compound & system & theory & remark & net spin moment, q = -2 [Bohr magnetons] \\
\hline
N on C's site with added H near the interface of nitrided SiO2 on the polar faces of 4H-SiC & 1.4 Å into the 4H-SiC from interface 1, the Si face, (0001), of 4H-SiC against nitrided SiO2 & HSE06 & one site in one model & 0.00 \\